HSE06 ΔSCF on r²SCAN+rVV10 geometries predicts that an O atom (in C2H3O2; bonded to C; accepting 3 H bonds from O) of reacted acetic acid (split into C2H3O2 (on Hf) and H (on O)) on hydroxylated monoclinic (-111) HfO2 with surface densities of 2.3 × 10¹⁴ cm⁻² terminal OH, 2.3 × 10¹⁴ cm⁻² bridging OH and 2.3 × 10¹⁴ cm⁻² H2O (0.76 nm⁻² coverage) (remark: its lab check passed, but had no case like this; other products may be lower) has a core-level O 1s binding energy (from the vacuum level of the adsorbate-free surface, calibrated to one measured line) of 536.64 eV and a core-level O 1s binding-energy shift (relative to the substrate's own line) of 1.92 eV.